* HfWN (P3m1), (11-20) surface, 7.8 Å film: MS1 work function φ 3.30 eV
* Cu5ZnO8 (I-4m2, No. 119), substitutional cadmium on the copper site (Cd_Cu) (4-fold site), 1 out of 10: HSE06 electronic DOS in a window of about ±0.4 eV centered on the Fermi energy 0.003 states/eV per atom, net μ_spin per cell 17 μ_B, largest local magnetic moment (spin contribution) 1.090 μ_B
* (1 1 0) CuSnSb2 surface (I-42d, No. 122), 4.3 Å slab: PBEsol work function φ 4.66 eV
* Zr3TiIn3Se8 (R-3m, No. 166), neutral selenium on the zirconium site (Se_Zr), 30-atom supercell, elemental reference states: PBEsol ΔEf 3.23 eV
* Mg3RuZn8 (P3m1), neutral Mg vacancy (next to 4 Mg and 12 Zn), 36-atom cell, from the pure elements: PBEsol ΔEf 1.42 eV
* (10-10) Cu5In surface (P-62m, No. 189), 7.9 Å slab: SG4 electronic DOS in a window of about ±0.2 eV centered on the Fermi energy 0.370 states/eV per atom
* (1 0 0) Sr2IrNiO6 surface (I4/m, No. 87), 10.9 Å slab: PBEsol electronic DOS in a window of about ±0.2 eV centered on the Fermi energy 0.463 states/eV per atom, spin polarization around the Fermi energy -9.79 %, largest local magnetic moment (spin contribution) 1.287 μ_B
* MgSc5Cu3Ni3 (Imm2, No. 44): PET-OMat-S (machine-learned potential) bulk modulus K 94 GPa
* Cd3Zn3S2Te2Se2 (Pm, No. 6): Stillinger-Weber (force field) Voigt–Reuss–Hill shear modulus 30.05 GPa, Young's modulus (Voigt–Reuss–Hill average) 77.85 GPa, highest zone-center phonon frequency of the computed cell 417.6 cm-1, Cd3Zn3S2Se4–Cd3Zn3S2Te4 mixing energy (Pm endmembers as reference) 0.296 meV/atom, isotropic Poisson ratio (VRH) 0.295, polycrystalline longitudinal sound velocity 4.386 km s⁻¹
* Ga2Te5 (C2/m, No. 12), neutral missing tellurium atom (v_Te) (4-fold site), 35-atom host supercell, Te-rich regime: HSE06+D3(BJ) (remark: doubtful: it includes the strain energy of another functional's geometry) ΔEf 2.20 eV
* W4Ir4MnCo7 (Pm, No. 6), middle pair: HSE06 (remark: doubtful: it includes the strain energy of another functional's geometry) pairwise interaction energy ΔE_int (positive = repulsive) 0.232 eV
* CsRbY2Se4 (P-6m2), neutral Rb-on-Cs antisite, 32-atom cell, from the pure elements: MACE-MPA-0 (machine-learned potential) ΔEf 0.01 eV
* (11-20) Y5N surface (R-3m, No. 166), 5.2 Å slab: WC work function φ 2.19 eV
* SrMg5In2 (Immm, No. 71), substitutional aluminum on the indium site (Al_In), 1 out of 6: PBEsol substitution energy 0.47 eV
* Ga4AlAsSb4 (Cm): PET-OMat-S+D3(BJ) (machine-learned potential) mean atomic volume 27.7 Å³ per atom
* Ti4RhPd (P4/mmm, No. 123): PET-MAD-S 1.6 (machine-learned potential) mean atomic volume 15.6 Å³ per atom
* (0 0 1) Mg2Y surface (I41/amd, No. 141), 13.8 Å slab: PBEsol electronic DOS in a window of about ±0.2 eV centered on the Fermi energy 1.154 states/eV per atom
* Mg3Cd3Zn2O8 (C2/m, No. 12), neutral cadmium on the zinc site (Cd_Zn), 32-atom supercell, elemental reference states: LDA (remark: doubtful: it includes the strain energy of another functional's geometry) ΔEf 0.78 eV
* (11-20) KBiSeTe surface (R3m, No. 160), 4.4 Å slab: HISS+SOC calculated Eg 2.03 eV
* Hf2MnIn (P4/mmm): r²SCAN formation enthalpy -0.15 eV atom⁻¹
* Ta4Co3Ru5Al4 (P-43m, No. 215): HSE06 magnetization M 0.19 μB per atom
* NbMnAu2 (P4/mmm, No. 123), neutral niobium self-interstitial (Nb_i), 32-atom supercell, elemental reference states: MACE-MPA-0 (machine-learned potential) ΔEf 3.35 eV
* LiNbO3-type ZnSnO3 (R3c): SevenNet-l3i5+D3(BJ) (machine-learned potential) elastic stiffness c44 65.91 GPa, isotropic Poisson ratio (VRH) 0.318, polycrystalline longitudinal sound velocity 6.296 km s⁻¹, aggregate shear-wave velocity VS 3.253 km s⁻¹, Debye temperature from elastic constants 480.1 K
* BaGa (I4/mmm), (100) surface, 3.7 Å film: SevenNet-0 (machine-learned potential) E_surf 0.44 J m-2
* (0 1 0) Hf2WTiO8 surface (Cmm2, No. 35), 10.1 Å slab: HSE06 ionization potential 4.22 eV
* (0 0 1) Nb8Fe surface (Fmmm, No. 69), 6.8 Å slab: N12 work function φ 4.38 eV
* (11-20) Cd3ZnSTe3 surface (R3m, No. 160), 11.0 Å slab: HSE12 calculated direct band gap 2.353 eV
* delafossite PtCoO2, substitutional tin on the cobalt site (Sn_Co), 1 out of 7: HSE06 (remark: doubtful: the average over energy may be far from the value at the Fermi level itself, and can even change the other way) electronic DOS in a window of about ±0.4 eV centered on the Fermi energy 0.218 states/eV per atom
* MgGeAs2 (I-42d, No. 122), substitutional platinum on the magnesium site (Pt_Mg), 1 out of 8: PET-MAD-S 1.6 (machine-learned potential) substitution energy 1.43 eV
* (1 0 1) Ta4GeSi surface (P4/mcc, No. 124), 5.9 Å slab: r²SCAN avg. NN distance rNN 2.569 Å, film thickness t from the outermost nuclear positions 4.591 Å, shortest nearest-neighbor distance 2.479 Å
* Co2WSi2 (I4/mmm, No. 139): r²SCAN+rVV10+SOC electronic DOS in a window of about ±0.4 eV centered on the Fermi energy 0.649 states/eV per atom
* Sr2NiGe (R3m, No. 160), substitutional zinc on the germanium site (Zn_Ge), 1 out of 7: BLYP electronic DOS in a window of about ±0.4 eV centered on the Fermi energy 0.769 states/eV per atom